First-principles data

Q: What does DFT-PBE give for H substituting for O in ZnCr2O4 (space group I41/amd) (1 in 16)?
A: The net spin magnetisation per cell is 1 Bohr magnetons and the largest single-site spin moment (m_max) is 3.030 Bohr magnetons.

Q: What does LAK give for an ultrathin sheet of tungsten molybdenum sulfide (WMoS₄) (space group Cm) (1 ML) (remark: doubtful: it includes the strain energy of another functional's geometry)?
A: The formation energy from the elements is -0.9 eV atom⁻¹.

Task: estimate the HSE06@PBE result for an ultrathin sheet of In₄Se₃S (space group C2/m) (1 ML) (remark: doubtful).
Answer: E_vac − E_CBM 4.1 eV

Task: estimate the DFT-r2SCAN result for a zinc dopant on a boron site in zinc-blende boron phosphide (space group #216) (site fraction 1/27) (remark: doubtful).
Answer: net spin magnetisation per cell 0.411 Bohr magnetons and largest single-site spin moment (m_max) 0.040 Bohr magnetons

Q: What does PBEsol+D3(BJ) give for a (112̄0)-oriented surface of AlGaPSb (space group P3m1) (16.4 Å thick film)?
A: The theoretical lowest direct bandgap is 0.402 eV.

Q: What does SevenNet-l3i5 (machine-learned potential) give for V_{Mn}⁰ in manganese germanide (Mn₃Ge) (space group Pm3̄m) (in the manganese-rich limit, using a cell of 32 atoms)?
A: The ΔEf is 0.9 eV.

Q: What does DFT-PBE give for potassium yttrium cadmium arsenide (KYCdAs₂) (space group Cmc2₁)?
A: The theoretical energy gap is 0.7 eV.

Q: What does PET-OMat-S (machine-learned potential) give for a (110)-oriented surface of cesium molybdenum thallium fluoride (Cs₂MoTlF₆) (space group Fm3̄m) (6.8 Å thick film)?
A: The surface energy per unit area is 0.2 J/m².

Task: estimate the AM05 result for a (110)-oriented surface of Ca-Au-Cd compound CaAu₂Cd (space group Fm3̄m) (9.7 Å thick film).
Answer: surface energy per unit area 0.9 J/m²

Task: estimate the MACE-MPA-0 (machine-learned potential) result for Hf_{Ba}⁰ (site 2 of 2) in barium hafnium lead oxide (Ba₃HfPb₂O₉) (space group P4/mmm) (supercell size: 30 atoms, reference: pure elements).
Answer: ΔEf 2.9 eV

Task: estimate the DFT-PBEsol result for a (112̄0)-oriented surface of gallium sulfide (Ga₂S₃) (space group R3̄) (9.3 Å thick film) (remark: doubtful: the cells may differ in a second way, such as a distortion that only some of them made, so their differences needn't come from the stated change).
Answer: E_vac − E_CBM 4.9 eV

Q: What does DFT-PBE give for a (110)-oriented surface of theta-Al₂O₃ (11.4 Å thick film)?
A: The avg. NN distance rNN is 1.781 Å, the geometric slab thickness excluding atomic radii is 10.91 Å and the shortest interatomic distance is 1.738 Å.

Task: estimate the PET-MAD-S 1.6 (machine-learned potential) result for Pt₄Sn₄S₈Te₃Se₅ (space group Cm) (remark: doubtful: it includes the strain energy of another functional's geometry).
Answer: formation energy from the elements -0.4 eV atom⁻¹

Q: What does LAK give for Ge₄AlSi₂₇ (space group P1)?
A: The theoretical maximum bandgap in the neighbourhood of the Fermi energy is 1.065 eV and the theoretical E_gap (HOMO-LUMO) is 0.000 eV.

Task: estimate the DFT-PBE result for Au.
Answer: length of lattice vector a 4.158 Å, calculated density 18.20 g/cm3, avg. NN distance rNN 2.940 Å and average nearest-neighbor distance around Au (CN = 12) 2.940 Å
When Au (Fm-3m) is measured, a = 4.078 Å (fcc, 298 K) and the density is 19.3 g/cm³ (pure).

Q: What does DFT-r2SCAN give for NbTa₂AsC₂ (space group Pm)?
A: The N(E) within ~0.4 eV of EF is 0.517 states/eV per atom.